Calculated properties

At the r2SCAN+U level, MgMnAl2O6 (R3) shows a shear modulus of 137 GPa and a Young's modulus of 342 GPa.

According to DFT (r2SCAN), Sc₂OsRh (Fm-3m) has a shear modulus of 73 GPa and a Young's modulus of 192 GPa.

According to r2SCAN+rVV10, PrThSbS (P6₃mc) has a shear modulus of 43 GPa and a Young's modulus of 112 GPa.

At the DFT (r2SCAN) level, LaNiAl₃ (I4mm) shows a shear modulus of 52 GPa and a Young's modulus of 130 GPa.

At the DFT (r2SCAN) level, V₂SiC (P6₃/mmc) shows a shear modulus of 132 GPa and a Young's modulus of 330 GPa.

According to r2SCAN+rVV10, TlSbSe₂ (P-1) has a shear modulus of 11 GPa and a Young's modulus of 28 GPa.

At the DFT (r2SCAN) level, CaFeSi (P4/nmm) shows a shear modulus of 43 GPa and a Young's modulus of 106 GPa.

At the DFT (r2SCAN) level, Cr₃SnC (Pm-3m) shows a shear modulus of 68 GPa and a Young's modulus of 172 GPa.

At the r2SCAN+U level, NiZrCl6 (R-3) shows a shear modulus of 24.2 GPa and a Young's modulus of 57.1 GPa.

According to DFT (r2SCAN), Ti₄Ag (I4/mmm) (without spin polarization) has a shear modulus of 42 GPa and a Young's modulus of 112 GPa.

According to DFT (r2SCAN), TlCdI3 (Pnma) has a shear modulus of 8 GPa and a Young's modulus of 21 GPa.

At the DFT (r2SCAN) level, ZrMo₂O₈ (P-3m1) shows a shear modulus of 12 GPa and a Young's modulus of 32 GPa.

At the DFT (r2SCAN) level, Na₃GaH₆ (Cc) shows a shear modulus of 8.1 GPa and a Young's modulus of 21 GPa.

At the DFT (r2SCAN) level, TiFeBeSi (F-43m) shows a shear modulus of 98.5 GPa and a Young's modulus of 255 GPa.

At the DFT (r2SCAN) level, LiPaCu₂P₂ (P-3m1) shows a shear modulus of 62 GPa and a Young's modulus of 147 GPa.

At the DFT (r2SCAN) level, Co2TiGa (Fm-3m) shows a shear modulus of 110 GPa and a Young's modulus of 274 GPa.

At the DFT (r2SCAN) level, LiBe₅ (F-43m) shows a shear modulus of 99 GPa and a Young's modulus of 220 GPa.

According to r2SCAN+rVV10, KSc(CO₃)₂ (R-3) has a shear modulus of 28 GPa and a Young's modulus of 71 GPa.

At the DFT (PBE) level, TmAu (Cmcm) shows a shear modulus of 18 GPa and a Young's modulus of 50 GPa.

At the DFT (r2SCAN) level, ZrMnIr₂ (Fm-3m) shows a shear modulus of 62 GPa and a Young's modulus of 168 GPa.

At the DFT (r2SCAN) level, Cr₃MnB₂ (Fmm2) shows a shear modulus of 188.7 GPa and a Young's modulus of 444 GPa.

At the DFT (PBE) level, DyNi₄B₄ (P4₂/nmc) shows a shear modulus of 65 GPa and a Young's modulus of 177 GPa.

At the DFT (PBE) level, TiNbSb (I4/mmm) shows a shear modulus of 30 GPa and a Young's modulus of 83 GPa.

According to DFT (r2SCAN), NaWN₂ (I-42d) (without spin polarization) has a shear modulus of 33 GPa and a Young's modulus of 86 GPa.